Calculations on interstitial S at the (10 -6 -4 1)/(8 -6 -2 -9) asymmetric grain boundary (70°) of hcp Ru (site ranked 1 of 76 from the most stable by a learned potential, 0.99 solute atoms per nm²) with DFT-r2SCAN (remark: not checked against measurements) yield a segregation energy relative to the most stable bulk Ru site (negative = bound) of -3.05 eV.